a-InGaZnO4, O atom (neighbours Zn at 1.95 Å (which has 3 O), Zn at 1.98 Å (4 O), In at 2.15 Å (6 O), In at 2.34 Å (6 O); 2.83 Å from the defect) at an O vacancy holding one H (charge 0; as H on metal; the missing O was bonded to 1 In, 1 Ga and 1 Zn; nearest metals In at 1.9 Å, Zn at 2.0 Å, Ga at 2.3 Å, In at 2.8 Å and In at 3.5 Å); LAK on r²SCAN geometries (remark: not checked against measurements; a learned potential made the glass; it may ionize in a larger cell; this form is never the stable one in HSE06); ¹⁷O a_iso: -55.9 MHz; principal ¹⁷O hyperfine coupling constant of smallest magnitude: -46.6 MHz; ¹⁷O hyperfine principal value (intermediate in magnitude): -46.8 MHz; principal ¹⁷O HFCC (largest in magnitude): -74.3 MHz
Rh(211) with adsorbed cyclo-CH(CH3)CH2CH2CH2CH2; rev-vdW-DF2 (remark: this method missed its lab check); binding energy to the surface (negative if bound): -0.84 eV; E_f (vs. CH4(g), H2(g)): 3.16 eV
zinc blende aluminium phosphide (#216), As substitutional on P, neutral, defect concentration 1 × 10²⁰ cm⁻³; r²SCAN + T-matrix and Boltzmann transport (remark: this method missed its lab check); average inverse relaxation time for phonon-defect scattering at 1 THz (mass term only): 0.096 ns⁻¹; average inverse relaxation time for phonon-defect scattering at 1.5 THz (mass term only): 0.60 ns⁻¹; average inverse relaxation time for phonon-defect scattering at 2 THz (mass term only): 2.6 ns⁻¹; average inverse relaxation time for phonon-defect scattering at 3 THz (mass term only): 43 ns⁻¹; average inverse relaxation time for phonon-defect scattering at 4 THz (mass term only): 60 ns⁻¹; average inverse relaxation time for phonon-defect scattering at 6 THz (mass term only): 30 ns⁻¹
cyclo[C(CHCH2)CCHCHCH] adsorbed on Si-terminated IrSi(011) (axes b < a < c); RPBE//rev-vdW-DF2 (remark: the same calculation in rev-vdW-DF2 missed its lab check); E_f (vs. CH4(g), H2(g)): 9.42 eV